Calculated properties

AcSnSbO6 (P-31c) | r2SCAN | occupation n_6d per Ac atom 0.9 | normalized first moment of the occupied Ac 6d projected density of states about the VBM -2.21 eV | occupation n_5f per Ac atom 0.4 | normalized first moment of the occupied Ac 5f projected density of states about the VBM -1.69 eV | occupation n_5s per Sn atom 0.6 | normalized first moment of the occupied Sn 5s projected density of states about the VBM -5.67 eV